Calculated properties

Formula & Symmetry & Case & Theory & Remark & Result & lab value \\
\hline
Ge3 Sn1 & #2 & In incorporated on the Sn sublattice (next to 2 Ge and 2 Sn), 1 in 8 & DFT (r2SCAN) & - & density of states within about 0.4 eV of the Fermi energy 0.102 states/eV per atom & - \\
MgZnO2 & I41/amd & (001) surface, 10.6 Å film & DFT (r2SCAN) & - & theoretical bandgap energy 2.0 eV & Mg0.5Zn0.5O (alloy): band gap = 4.5 eV (film, metastable solid solution) \\
Ba1 Ca3 Ge2 & #26 & (010) slab, 9.0 Å film & TM & - & electron affinity χ 2.6 eV & - \\
Mn2 Si2 Y1 & #139 & (100) slab, 3.8 Å film & HSE12 & doubtful & DOS spin polarization near E$_{F}$ -42.45 % & - \\
CsKCd2P2 & P-3m1 & (11-20) surface, 4.4 Å film & DFT (LDA) & - & valence band maximum below the vacuum level 2.4 eV & - \\
Ge2 Pd3 Zr1 & #26 & Al incorporated on the Ge sublattice (next to 8 Pd and 1 Zr), 1 in 8 & hybrid DFT (HSE06) & - & ΔE$_{sub}$ -0.7 eV & - \\
Hf1 Si4 Ta4 Ti3 & #38 & - & SG4 & - & density of states within about 0.4 eV of the Fermi energy 0.563 states/eV per atom; mixing energy relative to TiTaSi and HfTaSi in the I4/mmm structure 9.662 meV atom⁻¹ & - \\
TiMnO4 & P21/c & P substituting for O (next to 1 Mn and 2 Ti), 1 in 24 & r²SCAN+rVV10 & - & net spin magnetic moment per cell 1 Bohr magnetons; largest on-site spin moment 3.358 Bohr magnetons & - \\